According to GGA-PBEsol, L12 PtPd3 (space group No. 221) has a calculated band-gap energy of 0.00 eV.